Calculated properties

When the barium vanadium sulfide(010) surface [No. 9] (S-terminated, with Ba beneath, from the bulk band edges) is calculated with DFT (r2SCAN), the EA is 3.24 eV.

When the BiB2O4F(0001) surface [No. 145] (F-terminated, with O beneath, from the bulk band edges) is calculated with DFT (r2SCAN), the EA is 2.16 eV.

We ran hybrid DFT (HSE06) on the (011) surface of SrCr2O4 [Pmmn] (ending in half a plane of O over Sr, from the bulk band edges) and found that its valence band maximum below the vacuum level is 5.54 eV.

When the In_Hf–Ba_Hf center in baddeleyite-type hafnium oxide is calculated with DFT (r2SCAN) (remark: the host may rearrange around Ba_Hf–In_Hf(0); the host may rearrange around Ba_Hf(+1); a lower state of Ba_Hf(+1) may be missing), the E_b (Ba_Hf^{+} + In_Hf^{-} -> (Ba_Hf–In_Hf)^{0}, > 0 is attractive) is 0.98 eV.

When Cu_i in CsMgH3 [No. 166] is calculated with hybrid DFT (HSE06), the (3+/+) level relative to the valence band maximum is 0.42 eV, the (3+/+) level's depth below the conduction band minimum is 3.26 eV, the (+/0) level relative to the valence band maximum is 3.53 eV and the (+/0) level's depth below the conduction band minimum is 0.15 eV.

We ran DFT (r2SCAN) on the La4PdO7(010) surface [No. 12] (La4PdO7-terminated, with La4PdO7 beneath) and found that its surface relaxation Δz of the outer La atoms (relative to the slab center, outward positive) is -0.11 Å and its surface relaxation Δz of the outer Pd atoms (relative to the slab center, outward positive) is -0.13 Å.

We ran hybrid DFT (HSE06) on the V_Ga–Si_Ga center in IGZO [No. 10] (chemically ordered alloy) (remark: Si_Ga–v_Ga can rearrange into a lower defect; the host may rearrange around v_Ga(0); v_Ga can rearrange into a lower defect) and found that its E_b (E_F at midgap, > 0 is attractive) is 0.98 eV and its E_b (neutral pair from neutral constituents, > 0 is attractive) is 2.14 eV.

We ran DFT (r2SCAN) on the L21 Co2NbSn(111) surface (terminated by a half layer of Nb, with Co beneath) and found that its isotropic surface stress f (tensile positive) is 1.1 N/m.

We ran r2SCAN with HSE06 band edges on Mg_Y in YAG (YAG) (under the most favorable growth conditions for the defect) (remark: further charges may be stable) and found that its formation energy in the +1 charge state with the Fermi level at the valence band maximum is 2.15 eV, its formation energy in the 0 charge state with the Fermi level at the valence band maximum is 2.29 eV and its formation energy in the -1 charge state with the Fermi level at the valence band maximum is 3.92 eV.

When Li_i in zinc-blende gallium arsenide [No. 216] (under the most favorable growth conditions for the defect) is calculated with r2SCAN with HSE06 band edges, the formation energy in the +1 charge state with the Fermi level at the valence band maximum is -0.14 eV and the formation energy in the 0 charge state with the Fermi level at the valence band maximum is 1.20 eV.

We ran r2SCAN with HSE06 band edges on Mg_Si in olivine-type Mg2SiSe4 (under the most favorable growth conditions for the defect) and found that its defect formation energy at mid-gap is 0.92 eV.

We ran DFT (r2SCAN) on strontium orthogermanate [No. 14] and found that its E above hull is 0.0 meV/atom, its E_coh per atom is 5.44 eV atom⁻¹ and its theoretical density is 4.96 g/cm3.

When H_i in BeSnAsP [No. 24] (under the most favorable growth conditions for the defect) is calculated with r2SCAN with HSE06 band edges, the defect formation energy at mid-gap is 1.79 eV.

We ran r2SCAN+rVV10 on Bi3SeCl7 [No. 156] and found that its enthalpy of formation is -1.08 eV atom⁻¹.

We ran DFT (r2SCAN) on the (010) surface of YMg10Ag2 [Fmmm] (ending in YMg2 over 2 Mg) and found that its work function Φ is 3.49 eV.

We ran hybrid DFT (HSE06) on the Zr_Si–S_O center in α-quartz silica [No. 154] (remark: some electrons of S_O–Zr_Si(-2) may be the host's own; shallow levels aren't counted) and found that its lowest stable charge state q_min is -2 e.

We ran DFT (r2SCAN) on the ordered Ge0.5Si0.5O2(112) surface [No. 82] (O-terminated, with GeSi beneath, from the bulk band edges) and found that its EA is 3.35 eV.

We ran hybrid DFT (HSE06) on N on O's site next to Si on La's site in hexagonal La2O3 [P-3m1] (remark: N_O–Si_La(+6) may not be converged) and found that its spin magnetic moment in the +6 charge state is 0 μB.

When C migration by the vacancy mechanism in In2O3 (bixbyite, on O's site, paired with a vacancy of O, charge 0) is calculated with RPA+ on r2SCAN's orbitals (remark: r2SCAN's barrier changed by -0.36 eV from the smaller supercell to the larger, so it may not be converged in the cell's size; this method missed its lab check), the migration energy (at least along the [1 1 1] direction) is 2.00 eV.

We ran DFT (r2SCAN) on the (110) surface of Al2GeO5 [Pnnm] (ending in 2 O over half a plane of Al2Ge2O2 and O) and found that its surface energy is 0.81 J m-2.

When v_V in V2O3(SeO3)2 [No. 14] (Wyck. 4e, frac. coords [0.39, 0.13, 0.63]) is calculated with r2SCAN+rVV10 with HSE06 band edges, the number of unpaired electrons (q = +3) is 0.00, the number of unpaired electrons (q = +2) is 1, the number of unpaired electrons (q = +1) is 0.00, the number of unpaired electrons (q = -1) is 2, the number of unpaired electrons (q = -2) is 1 and the number of unpaired electrons (q = -3) is 0.00.

We ran DFT (r2SCAN) on the (111) surface of YGe2 [Cmcm] (ending in half a plane of Ge over Ge) and found that its surface energy is 0.71 J m-2.

When V_Sn in Sr2Sn [No. 62] is calculated with r2SCAN with HSE06 band edges (remark: further charges may be stable), the (2+/+) level relative to the valence band maximum is 0.31 eV, the (2+/+) level's depth below the conduction band minimum is 0.28 eV, the (+/0) level relative to the valence band maximum is 0.53 eV and the (+/0) level's depth below the conduction band minimum is 0.06 eV.

We ran r2SCAN+rVV10 with HSE06 band edges on Se_Cd in ordered Mg0.4Cd0.6Se [No. 119] (on the 2a site, fractional coordinates 0, 0, 0) (remark: further charges may be stable) and found that its zero-phonon line (ZPL) for electron capture at q = +1 is 1.61 eV, its lattice relaxation energy for electron capture by the +1 charge state is 0.62 eV, its mean energy of the phonons coupled to electron capture by a center of charge +1 is 23 meV, its classical electron capture barrier for charge state +1 is 0.40 eV, its vertical emission energy for radiative electron capture by the +1 state is 0.99 eV and its luminescence band width at 300 K for capture of an electron by the defect with charge +1 is 0.43 eV.